| compound | space group | system | method | remark | result |
|---|---|---|---|---|---|
| solid Ga(py)I3 | - | P-1 molecular crystal with 2 formula units in the primitive unit cell | r²SCAN-D4//rev-vdW-DF2 | the same calculation in rev-vdW-DF2 missed its lab check on differences between like compounds | static sublimation energy (no vibrations) 109.7 kJ/mol; sublimation enthalpy at 298 K 104.5 kJ/mol; D4 dispersion part of the static sublimation energy 56.5 kJ/mol |
| bare Mo(110) | - | ordered monolayer of the carboxylic acid C12H24O2 (R-COOH → RCOO* + ½ H2, R = undecyl), 3.58 molecules per nm², 1 per cell | r²SCAN+rVV10 on rev-vdW-DF2 geometries | this kind of calculation missed its lab check; such changes were mostly too negative; a carboxylate has bent over, and binds through its carbon too | change in work function on coating -0.96 eV |
| isolated In⁰–Tl⁰ atom pair | - | lowest potential curve found, separated-atom asymptote set to zero | scalar-relativistic LDA | not checked against measurements | interaction energy (0.4 Å apart) 8634.1 eV; interaction energy (0.45 Å apart) 6033.8 eV; interaction energy (0.5 Å apart) 4365.9 eV; interaction energy (0.6 Å apart) 2452.8 eV; interaction energy (0.7 Å apart) 1419.1 eV; interaction energy (0.8 Å apart) 844.1 eV |
| hydroxylated monoclinic ZrO2(-111), with 4.5 bridging OH per nm² | - | O atom (in C4H10O3P; bonded to P; accepting an H bond from O) of reacted BuPO3H2 (split into C4H10O3P (on Zr) and H (on O)), coverage 0.75 per nm² | r²SCAN+rVV10 | other products may be lower | bond length O-P 1.50 Å; hydrogen-bond length from H to its acceptor (accepted from O) 1.63 Å; height above the adsorbate-free surface's top heavy atom 1.7 Å |
| clean W(110) | - | Mo atom (in Cl3MoO; bonded to O and 3 Cl, and to 2 W of the surface) of the adsorbed product of the step MoOCl4 → MoOCl3* + Cl*, θ = 0.88 nm⁻² | RPBE ΔSCF on r²SCAN+rVV10 geometries | not checked against measurements; not fully relaxed in its magnetic state; the product may have lower forms; less sure for a transition metal in a compound | core-level Mo 3d5/2 binding-energy shift (relative to Mo bonded to O and 4 Cl in gaseous MoOCl4, after adding the adsorbate-free surface's work function) -6.97 eV |
| an isolated pair of neutral Li and Ni atoms | - | lowest electronic state found, head-on collision, by centre-of-mass energy | scalar-relativistic MP2 | not checked against measurements | distance of closest approach (at 1 eV) 1.463 Å; distance of closest approach (at 30 eV) 0.817 Å; distance of closest approach (at 100 eV) 0.605 Å; distance of closest approach (at 300 eV) 0.4173 Å; distance of closest approach (at 1000 eV) 0.2612 Å; distance of closest approach (at 3000 eV) 0.1532 Å |
| reaction step IrCl(CO)3* + Al(N(CH3)2)3* → Ir(CO)3* + Al(N(CH3)2)3Cl* on IrAl(110) with both Al and Ir in the terminating layer | - | - | harmonic transition-state theory on RPBE//rev-vdW-DF2 | a much lower path may exist | log10 of the forward rate constant in s⁻¹ (200 °C, per site at unit coverages) -6.8; log10 of the forward rate constant in s⁻¹ (300 °C, per site at unit coverages) -3.6; log10 of the forward rate constant in s⁻¹ (400 °C, per site at unit coverages) -1.4; log10 of the backward rate constant in s⁻¹ (300 °C, per site at unit coverages) -4.3 |
| a-SiC:H (42 at.% H, Si40C44H60) | - | reaction Si-Si + NH3 → Si-NH2 + H-Si of one molecule with one Si-Si bond, at one 2.39 Å bond picked for a low product, with the attacked Si bonded to 1 H, 2 C and 1 Si, and the leaving Si to 2 C and 2 Si at angles of 95°, 115° and 130° to the bond, before the molecule comes | r²SCAN+rVV10 | the glass is a bond-switching model | Bader charge of the attacked Si 2.00 e; Bader charge of the leaving Si 1.65 e |
| gas-phase dissociative ionization e⁻ + Rh(allyl)(CO) → Rh(allyl) + CO⁺ + 2 e⁻ | - | - | PBE0-D3(BJ)//ωB97X-D3(BJ) | not checked against measurements | thermochemical threshold energy at 0 K 16.10 eV |
| quartz (SiO2) | P3_221 | hydrogen in an interstitial position complexed with an oxygen interstitial (H_i–O_i), charge 0, C1 symmetry, local vibrational mode: the highest of 2, mainly a stretch of O-H | RPBE at r²SCAN's lattice | - | harmonic wavenumber 3468 cm-1 |
| N2O adsorbed on Cu(111) | - | - | detailed balance with unit sticking on rev-vdW-DF2 | this method missed its lab check on binding energies | log10 of the desorption rate constant in s⁻¹ (200 °C) 12.8; log10 of the desorption rate constant in s⁻¹ (300 °C) 12.9; log10 of the desorption rate constant in s⁻¹ (400 °C) 13.0 |
| gaseous NiF(dmap) | - | name: (1-dimethylamino-2-propoxo)fluoronickel | ωB97X-D3(BJ) | - | zero-point energy 4.797 eV |
| SiO2 on Si0.75Ge0.25(001) strained to Si | - | Si dangling bond (backed by two Si and one Ge, a centre of the Pb family) near the interface, 0.9 Å into the Si0.75Ge0.25 from interface 1, total charge 0, reaction: Si• + H2O → Si-OH + H | r²SCAN+rVV10 + transition-state theory with a kT/h prefactor | one path at one site in one model; the released atom ends up bonded, not free; not checked against measurements | log10 of the zero-point-corrected forward rate per second (at 125 °C) 2.8; log10 of the zero-point-corrected forward rate per second (at 400 °C) 7.2 |
| tetragonal HfO2:Ce (P42/nmc, Ce at 9.38% of cations) | - | zero external stress, random alloy modelled by one Hf29Ce3O64 SQS | DFT-r2SCAN | not checked against measurements | mean optical permittivity 4.97 |
| VSi2 | P6_222 | 0.2 at.% Si-rich | r²SCAN + dilute-defect thermodynamics | this method missed its lab check on diffusion in compounds; a lower path may exist; uses lower magnetic states in which it wasn't relaxed | effective activation energy at 300 °C of diffusion by the V vacancy, formation plus migration (in the basal plane) 4.76 eV; effective activation energy at 300 °C of diffusion by the Si antisite-vacancy pair, formation plus migration (in the basal plane) 4.66 eV |
| gas-phase ion-pair formation e⁻ + Sn(OH)(Me-amd) → Sn(Me-amd)⁺ + OH⁻ + e⁻ | - | Me-amd: N,N'-dimethylacetamidinato | PBE0-D3(BJ)//ωB97X-D3(BJ) | not checked against measurements | thermochemical threshold energy at 0 K 7.88 eV |
| the aqueous cleavage of the Ge-O bond of Ge(OH)3-OSi(OH)3 (a cluster model of SiGe's oxide) by HCl | - | 3 further explicit waters, etchant at 1 mol/L, its parts already together, an alternative to the lowest path found, associative path | ωB97M-V/C-PCM//B3LYP-D4 | this method missed its lab check | Gibbs energy barrier at 25 °C (largest rise from the reactants or any minimum reached first) 25.9 kJ/mol |
| CCN* dissociation into CN* and C* on the Al/Ni-terminated NiAl(110) surface | - | - | r²SCAN+rVV10//rev-vdW-DF2 | not checked against measurements | reaction energy (each species adsorbed separately) -0.47 eV |
| hcp Ru (11-21)[1-100] symmetrical tilt grain boundary containing B | - | interstitial solute, areal density 2.39 nm⁻² | LAK + Landauer transport | the same calculation in r2SCAN missed its lab check on pure metals' clean boundaries; may not be converged | specific resistance added to the clean boundary's 0.155 fΩ m²; specific resistance 0.552 fΩ m²; mean electron reflection probability 46.5 %; Landauer conductance per area 0.8411 ×10¹⁵ S/m² |
| an isolated pair of neutral Ir and Bi atoms | - | lowest electronic state found, relative to the separate atoms | scalar-relativistic CCSD(T) | not checked against measurements; lacks spin-orbit coupling, which matters here | interaction energy (1.2 Å apart) 162.4 eV; interaction energy (1.3 Å apart) 105.7 eV; interaction energy (1.4 Å apart) 68.48 eV; interaction energy (1.5 Å apart) 43.01 eV; interaction energy (1.6 Å apart) 26.07 eV; interaction energy (1.8 Å apart) 7.752 eV |
| monoclinic As2Se3 | - | indium dopant on an arsenic site (InAs), 4e site, 3-fold Se coordination, ⟨d⟩ = 2.42 Å | r²SCAN+rVV10 | - | unpaired electrons (charge 0) 0.0 |
| F on O's site in amorphous In-Ga-Zn oxide (In:Ga:Zn = 3:2:1) | - | at an O site originally bonded to Ga at 1.84 Å, In at 2.08 Å, In at 2.11 Å, Fermi level at the conduction band minimum, against ½F2 and ½O2 | DFT-r2SCAN | a learned potential made the glass; not checked against measurements; one site in one model; in a larger cell the conduction band may take its electrons; includes a lasting rearrangement of the glass | formation energy (charge -1) 1.03 eV |
| amorphous 5:1:3 indium-gallium-zinc oxide | - | In atom (bonded to 5 O; 3.99 Å from the defect) at an O vacancy (charge 0; the missing O was bonded to 2 In, 1 Ga and 1 Zn; nearest metals In at 1.6 Å, In at 2.0 Å, Zn at 2.5 Å, Ga at 2.8 Å and Zn at 3.6 Å) | LAK on r²SCAN geometries | such values missed their lab check, which had only other elements; a learned potential made the glass | quadrupole coupling C_Q of ¹¹⁵In -141 MHz |
| isolated Ge⁰–Br⁰ atom pair | - | lowest potential curve found, separated-atom asymptote set to zero | scalar-relativistic PBE0 | not checked against measurements | interaction energy (1.2 Å apart) 52.70 eV; interaction energy (1.3 Å apart) 33.77 eV; interaction energy (1.4 Å apart) 20.95 eV; interaction energy (1.5 Å apart) 12.28 eV; interaction energy (1.6 Å apart) 6.448 eV; interaction energy (1.8 Å apart) 0.004 eV |